Calculated properties

With r2SCAN with HSE06 band edges, we obtain for Zn vacancy in Zn4Se3S (R3m) (site 3a at 0 0 0.25, in the growth that favours it most) a formation energy with Fermi level in mid gap of 0.96 eV. With r2SCAN+rVV10 with HSE06 band edges, we obtain for phosphorus-site selenium (Se_P) in In5Ba2P5 (Pnma) (growth environment most conducive to this defect, lattice site 4c (0.38, 0.25, 0.51)) a formation energy with Fermi level in mid gap of 1.06 eV. Calculations on the hydrogen–nitrogen complex (H_i–N_O) in hexagonal La2O3 with HSE yield a binding energy (positive if they attract) (Fermi level at mid-gap) of 1.48 eV, a binding energy (positive if they attract) (Fermi level at the conduction band's bottom) of -0.05 eV and a binding energy (positive if they attract) (between neutral defects) of 4.13 eV. Calculations on the hydrogen–scandium complex (H_i–Sc_Hf) in ZrHfO4 (Pc) (ordered alloy phase) with PBE0 yield a transition level above valence band (+1/0) of 0.92 eV and a transition level above valence band (0/-2) of 4.61 eV. With HSE, we obtain for the tantalum–magnesium complex (Ta_Hf–Mg_Hf) in monoclinic HfO2 (P2_1/c) a metastable transition level above valence band (0/-1) of 0.83 eV and a metastable transition level below conduction band (0/-1) of 4.86 eV. Calculations on the (0001) surface of TiP2O6F2 (P-3) (ending in F over P, from the bulk band edges) with HSE yield an electron affinity of 4.73 eV. With r2SCAN+rVV10, we obtain for C8H8BF2LiN2O4(100) surface (P2_1/m) (terminated by F (out of C2F) over B, O2F, 2 C, 2 H, 2 O, 2 H, 2 H, 2 C, Li, 2 C (out of C2F) and C2H2) a filled surface states above valence top of 1.05 eV, an empty surface states below conduction bottom of 0.23 eV and a tensile surface stress averaged over directions of 0.0 N/m. Calculations on selenium vacancy migration in zinc-blende HgSe (F-43m) (path: the easiest) with r2SCAN+rVV10 on a learned potential's paths yield a migration barrier of 0.72 eV. With r²SCAN, we obtain for hole self-trapping in CaAlO4B (Ccc2) a trapping energy of 1.17 eV, a level above valence band of 2.64 eV, a distortion energy of 1.47 eV and a hopping barrier of 0.21 eV. With r2SCAN with HSE06 band edges, we obtain for a missing fluorine atom (v_F) in SnBaF6 (R-3) (optimal growth conditions for forming the defect) a formation energy with Fermi level in mid gap of 0.09 eV. With HSE, we obtain for the vacancy–nitrogen complex (v_Al–N_O) in theta-Al2O3 (remark: N_O–v_Al(+4) may not be converged; N_O–v_Al can rearrange into a lower defect) a net spin moment (charge +4) of 0 μB. Calculations on sulfur-site arsenic (As_S) in pyrite-type CdS2 (optimal growth conditions for forming the defect) with r2SCAN with HSE06 band edges (remark: further charges may be stable) yield a formation energy with Fermi level in mid gap of 1.10 eV. Calculations on the (010) surface of SrMgF4 (Cmc21) (ending in F over SrF) with r²SCAN yield a surface energy of 0.46 J/m². With r2SCAN with HSE06 band edges, we obtain for calcium-site lithium (Li_Ca) in okayamalite (Ca2SiB2O7) (optimal growth conditions for forming the defect) (remark: further charges may be stable) a formation energy with Fermi level at valence band top (charge +1) of 2.21 eV, a formation energy with Fermi level at valence band top (charge 0) of 1.57 eV and a formation energy with Fermi level at valence band top (charge -1) of 3.58 eV. With HSE, we obtain for a missing barium atom (v_Ba) in Ba2Ge2Te5 (Pna2_1) (Wyckoff position 4a (0.18, 0.06, 0.48)) (remark: further charges may be stable) a transition level above valence band (-1/-2) of 0.57 eV and a transition level below conduction band (-1/-2) of 0.77 eV. Calculations on Sn on In's site in BaInGaF6 (P3m1) with r2SCAN with HSE06 band edges (remark: further charges may be stable) yield a transition level above valence band (+1/-1) of 3.00 eV and a transition level below conduction band (+1/-1) of 1.82 eV. Calculations on IrSr (R-3m) with r2SCAN+rVV10 yield a volume of 32.9 Å³ per atom. Calculations on Al in dilute solid solution in TiZrN2 (P4/mmm) with r²SCAN (remark: it replaces Zr) yield a heat of solution at saturation of 1.05 eV and a change of volume of -7.8 Å³ per solute atom. Calculations on a missing calcium atom (v_Ca) in Ca2Ge (Fm-3m) with HSE yield a transition level above valence band (-1/-2) of 0.59 eV and a transition level below conduction band (-1/-2) of 0.44 eV. Calculations on CuSrSbOSe2(100) surface (P2_1/m) (terminated by Se over Sb, from the bulk band edges) with r²SCAN yield an ionization potential of 5.21 eV. Calculations on RuCl2F (Immm) with r2SCAN+rVV10 yield a calculated band gap of 0.00 eV. Calculations on arsenic-site molybdenum (Mo_As) in luzonite Cu3AsS4 with r2SCAN with HSE06 band edges yield a transition level above valence band (0/-1) of 0.03 eV and a transition level below conduction band (0/-1) of 0.70 eV. With r2SCAN+U, we obtain for MoScO4(110) surface (Pbcn) (terminated by O over Mo) a moment within spheres of topmost atoms (Mo) of 0.44 μB. Calculations on Sn3Y10Sb3(0001) surface (P-62m) (terminated by Y3Sb3 over 2 Y) with r²SCAN yield a work function of 3.42 eV.